Within r²SCAN+rVV10 + harmonic transition-state theory on rescaled rev-vdW-DF2 geometries and vibrations, N migration at Rh(100) (toward the bulk) (1.7 N/nm², most stable site at depth ≤ 2.15 Å → most stable site at 2.15–4.3 Å depth) is found to have a log₁₀ k (T = 200 °C, k in s⁻¹) of -8.9, a log₁₀ k (T = 300 °C, k in s⁻¹) of -5.1 and a log₁₀ k (T = 400 °C, k in s⁻¹) of -2.4. Within transition-state theory on r²SCAN+rVV10, the reaction Mg-O + H2O → Mg-OH + H-O of one molecule with one Mg-O bond in amorphous MgSiO3 (at one 1.99 Å bond picked as typical, with the attacked Mg bonded to 5 O, and the leaving O to 1 Si and 2 Mg at angles of 121° and 145° to the bond) (remark: not checked against measurements; a learned potential made the glass; other bonds change too; may be several orders of magnitude too high; the search is unsure in glasses with a metal; includes the molecule's move from another atom, where it may react more easily; rough, as the saddle's unstable mode wasn't resolved; the attacked bond doesn't fully break; the product is barely a minimum; no tunnelling or back reaction) is found to have a log10 of the rate constant in s⁻¹ from the pre-reaction complex at 25 °C of -1.7. Within RPBE + harmonic transition-state theory on rescaled rev-vdW-DF2 geometries and vibrations, outdiffusion of fluorine at the Mo<sub>3</sub>Si(110) surface with Si termination (fluorine at 1.5 atoms/nm², resurfacing from the most favorable site at most 2.15 Å deep to the most favorable surface site) (remark: not checked against measurements; the saddle leads to a state with a displaced host atom) is found to have a log₁₀ k (T = 200 °C, k in s⁻¹) of 12.2, a log₁₀ k (T = 300 °C, k in s⁻¹) of 12.3 and a log₁₀ k (T = 400 °C, k in s⁻¹) of 12.4. The reaction Si-H + H2S → Si-SH + H2 of one molecule with one Si-H bond in Si<sub>36</sub>N<sub>22</sub>C<sub>28</sub>H<sub>54</sub> model of a-SiCN:H at 39 at% H (for a single site chosen for its low-energy transition state, bond length 1.5 Å, the Si under attack bound to 2 H, 1 N and 1 C and the departing H to 1 Si) was studied in transition-state theory on r²SCAN+rVV10 (remark: not checked against measurements; the glass is a bond-switching model; may be several orders of magnitude too high; no tunnelling or back reaction), where its log10 of the rate constant in s⁻¹ from the pre-reaction complex at 25 °C equals -17.7 and its base-10 logarithm of the per-bond reaction rate in s⁻¹ under equilibrium with the gas phase (p = 1 bar, T = 25 °C) equals -17.9. the gas-phase reaction Hf(CH3O)(MeCp)2(CH3) → Hf(HCHO)(MeCp)2 + CH4 was studied in transition-state theory on PBE0-D3(BJ) with Lindemann falloff (remark: the same calculation in ωB97M-V missed its lab check on main-group rates), where its log10 of the rate constant in s⁻¹ at 300 °C in 100 Pa of N<sub>2</sub> equals -1.6. Within r²SCAN+rVV10 + harmonic transition-state theory on rescaled rev-vdW-DF2 geometries and vibrations, C migration at Pd(111) (toward the bulk) (1.7 C/nm², most stable site at depth ≤ 2.15 Å → most stable site at 2.15–4.3 Å depth) is found to have a log₁₀ k (T = 200 °C, k in s⁻¹) of -6.3, a log₁₀ k (T = 300 °C, k in s⁻¹) of -3.0 and a log₁₀ k (T = 400 °C, k in s⁻¹) of -0.6. Within RPBE + harmonic transition-state theory on rescaled rev-vdW-DF2 geometries and vibrations, F diffusing outward at the Si-terminated (111) surface of TiSi<sub>2</sub> in the C54 structure (axes a < b < c, the most weakly bound atom of an adsorbed layer of 10.3 F atoms/nm² (7 per cell), with the others left on the surface, from its most stable site 2.15 to 4.3 Å deep to that up to 2.15 Å deep) (remark: not checked against measurements; the clean surface is partly reconstructed; the layer reconstructs the surface, and other reconstructions may be lower; metastable, as a structure with a displaced host atom lies lower; the saddle leads to a state with a displaced host atom) is found to have a log₁₀ k (T = 200 °C, k in s⁻¹) of 11.1, a log₁₀ k (T = 300 °C, k in s⁻¹) of 11.4 and a log₁₀ k (T = 400 °C, k in s⁻¹) of 11.7. Within transition-state theory on r²SCAN+rVV10, the reaction Hf-N + NH3 → Hf-NH2 + H-N of one molecule with one Hf-N bond in amorphous Hf<sub>2</sub>Si<sub>2</sub>O<sub>5</sub>N<sub>2</sub> network (one representative site, d(Hf–N) = 2.38 Å, attacked Hf bound to 4 O + 2 N, leaving N to 2 Si + 2 Hf, ∠Hf–N–X = 94°, 96°, 141°) (remark: not checked against measurements; a learned potential made the glass; other bonds change too; the search is unsure in glasses with a metal; the highest of 2 saddles; no tunnelling or back reaction) is found to have a log10 of the rate constant in s⁻¹ from the pre-reaction complex at 400 °C of -0.8, a base-10 logarithm of the per-bond reaction rate in s⁻¹ under equilibrium with the gas phase (p = 1 bar, T = 400 °C) of -9.7, a log10 of the rate constant in s⁻¹ from the pre-reaction complex at 900 °C of 5.1 and a base-10 logarithm of the per-bond reaction rate in s⁻¹ under equilibrium with the gas phase (p = 1 bar, T = 900 °C) of -3.4.